Simulation summary

* ZrPt2Se3Te3 [P3m1]: r2SCAN+D3(BJ) volumetric mass density 8.326 g/cm^3, mean nearest-neighbour distance 2.669 angstrom, lattice constant a 3.849 angstrom, unit cell dimension c 17.11 angstrom, mean bond length between the Zr site and its 6 nearest neighbours 2.880 angstrom